First-principles data

Ba2Pd6GaAs in R-3m, (11-20) surface, 9.9 Å film by HSE06 -> theoretical band gap 0.00 eV
tetragonal CaAu<sub>4</sub>Ag<sub>2</sub> in I4/mmm, (101) facet, film thickness 12.8 Å by HSE06 -> theoretical band gap 0.00 eV
orthorhombic FeSc<sub>2</sub>SiGe in Imm2 by r²SCAN+rVV10 -> theoretical band gap 0.00 eV
trigonal HfWN in P3m1 by HSE12s+SOC -> theoretical band gap 0.00 eV
orthorhombic Sc<sub>3</sub>HfZr<sub>2</sub>Ru<sub>3</sub>Ir<sub>3</sub> in Imm2 by r²SCAN+SOC -> theoretical band gap 0.00 eV
orthorhombic Sc<sub>3</sub>InGaN<sub>5</sub> in Imm2, (010) facet, film thickness 6.8 Å by HISS -> theoretical band gap 2.56 eV
orthorhombic Li<sub>9</sub>Sb<sub>2</sub>As in Immm by evGW@r²SCAN -> theoretical band gap 1.58 eV
orthorhombic Mg<sub>5</sub>MnPt<sub>6</sub> in Immm, (001) facet, film thickness 18.7 Å by HSE06 -> theoretical band gap 0.00 eV
cubic EuHg in Pm-3m, (110) facet, film thickness 5.4 Å by HISS -> theoretical band gap 0.00 eV
monoclinic In<sub>3</sub>GaAl<sub>4</sub>Sb<sub>8</sub> in Pm by r²SCAN50 -> theoretical band gap 2.97 eV
rhombohedral Ni<sub>3</sub>GaB in R-3m by HSE06 -> theoretical band gap 0.00 eV
monoclinic VRuRh<sub>4</sub> in P2/m by vdW-DF-cx -> theoretical band gap 0.00 eV
hexagonal TaMoSi in P-62m by v2-sregTM -> theoretical band gap 0.00 eV
tetragonal Ir<sub>5</sub>CuAl<sub>4</sub> in P4/mmm by HSE06 -> theoretical band gap 0.00 eV
tetragonal MgTi<sub>4</sub>Rh<sub>5</sub> in P4/mmm, (110) facet, film thickness 4.4 Å by r²SCAN+SOC -> theoretical band gap 0.00 eV
SrCa4Mg, (110) film, about 8 Å thick (on the ordered crystal's own axes), with La for the outermost Ca by PBEsol -> theoretical band gap 0.00 eV
monoclinic Pb<sub>3</sub>S<sub>2</sub>Se in P2<sub>1</sub>/m by r²SCAN+rVV10 -> theoretical band gap 0.63 eV
Ta<sub>2</sub>WMn, thin (100)-oriented layer, t<sub>film</sub> ≈ 9 Å, surface ∥ parent {110}_cubic, outermost Mn → Re by HSE12s+SOC -> theoretical band gap 0.00 eV
orthorhombic SrLa<sub>5</sub>Ag<sub>6</sub> in Cmmm by HSE12s -> theoretical band gap 0.00 eV
TiPt<sub>2</sub>Al, thin (110)-oriented layer, thickness of about 8 Å, with substitution of the outermost Al by Sn by PBEsol -> theoretical band gap 0.00 eV
tetragonal MgNb<sub>2</sub>Rh<sub>3</sub> in P4/mmm by HSE06 -> theoretical band gap 0.00 eV
La2PAs in R-3m, (11-20) surface, 4.3 Å film by HSE06 -> theoretical band gap 1.58 eV
tetragonal AgZn<sub>4</sub> in I4/m, (110) facet, film thickness 4.3 Å by HSE06 -> theoretical band gap 0.00 eV
Bi2Sb3GaTe9 in Cm, sheet, 1 layer by r²SCAN+D4 -> theoretical band gap 0.49 eV
monoclinic Sr<sub>4</sub>Sn<sub>2</sub>Bi<sub>5</sub> in P2/m by PBEsol -> theoretical band gap 0.00 eV
monoclinic Li<sub>2</sub>HgHF<sub>6</sub> in C2/m, (100) facet, film thickness 5.6 Å by PBEsol -> theoretical band gap 0.00 eV
cubic Ca<sub>8</sub>PN<sub>4</sub> in F-43m, (001) facet, film thickness 5.2 Å by HSE06 -> theoretical band gap 0.00 eV
orthorhombic HfWTi<sub>2</sub>O<sub>8</sub> in Cmmm, (010) facet, film thickness 10.0 Å by HSE06 -> theoretical band gap 0.00 eV
tetragonal Hf<sub>2</sub>Pt<sub>2</sub>AlSb in I-42d, (110) facet, film thickness 4.4 Å by vdW-DF-cx -> theoretical band gap 0.00 eV
rhombohedral Mo<sub>2</sub>GaC in R3m by HSE12 -> theoretical band gap 0.00 eV [observed: Mo2GaC (MAX phase, P63/mmc): band gap = 0 eV (a metal, no gap)]
hexagonal GdCuGe in P6<sub>3</sub>/mmc, (11-20) facet, film thickness 4.2 Å by PBEsol -> theoretical band gap 0.00 eV
InNiF6 in R-3, (10-10) surface, 5.8 Å film by HSE06 (remark: doubtful: the cells may be in different spin or electronic states, so their differences needn't come from the stated change) -> theoretical band gap 2.72 eV